Computed values

We ran PBEsol ΔSCF on r2SCAN+rVV10 geometries on a Hf atom (bonded to 3 N and 5 C) of gaseous (cyclopentadienyl)tris(dimethylamido)hafnium (HfCp(NMe2)3) (free molecule) (remark: its lab check passed, but lacked some of these elements; less sure for a transition metal in a compound) and found that its core-level Hf 4f7/2 binding-energy shift (relative to Hf bonded to 4 Cl in gaseous HfCl4) is -3.72 eV.